[rVV10] C18H10F3NO6S4 in No. 2, at 2 GPa: lowest optical phonon at the zone centre (negative if imaginary) = 17.56 cm⁻¹
[PET-OMat-S (machine-learned potential)] CdZnRu2Sc8 in No. 139: lowest optical phonon at the zone centre (negative if imaginary) = 68.91 cm⁻¹
[EAM (force field)] Cu3Pt2 in No. 166: lowest optical phonon at the zone centre (negative if imaginary) = 50.97 cm⁻¹
[MACE-MPA-0 (machine-learned potential)] NbAlO4 in No. 13: lowest optical phonon at the zone centre (negative if imaginary) = 137.4 cm⁻¹
[SevenNet-l3i5 (machine-learned potential)] Y2ScAlO6 in R-3, +1.6% uniaxial strain along [0001]: lowest optical phonon at the zone centre (negative if imaginary) = 107.3 cm⁻¹
[SevenNet-0 (machine-learned potential)] NbPb2O4 in No. 139: lowest optical phonon at the zone centre (negative if imaginary) = -96.17 cm⁻¹
[SevenNet-l3i5 (machine-learned potential)] Cu15Pt in No. 187: lowest optical phonon at the zone centre (negative if imaginary) = 63.03 cm⁻¹
[rev-vdW-DF2] BiBr2I in C2/m: lowest optical phonon at the zone centre (negative if imaginary) = 30.22 cm⁻¹
[GGA-PBEsol] La2UO6 in No. 164: lowest optical phonon at the zone centre (negative if imaginary) = 76.82 cm⁻¹, mean electronic relative permittivity = 6.479, long-wavelength refractive index (mean over directions) = 2.546, birefringence (extraordinary less ordinary index) = -0.324
[GGA-PBEsol] Fe2SrBa3O9 in No. 164: lowest optical phonon at the zone centre (negative if imaginary) = -178.2 cm⁻¹
[PET-MAD-S 1.6 (machine-learned potential)] ScInS2 in R-3m: lowest optical phonon at the zone centre (negative if imaginary) = 30.78 cm⁻¹
[MACE-MPA-0 (machine-learned potential)] Zn3Dy3Si2Ge in No. 189: lowest optical phonon at the zone centre (negative if imaginary) = 77.99 cm⁻¹